* SrAu₂Sn₂ (space group P4/nmm, #129), (100) facet, film thickness 4.6 Å: GGA-PBEsol theoretical Eg 0.00 eV
* Ca2SnS2O2 (space group Pbam): PBEsol+D3(BJ) theoretical Eg 0.81 eV
* Co₂NiCu (space group P3m1, #156), (112̄0) facet, film thickness 4.9 Å: HSE theoretical Eg 0.00 eV
* Sr₄RhAg (space group C2/c, #15): optB88-vdW theoretical Eg 0.00 eV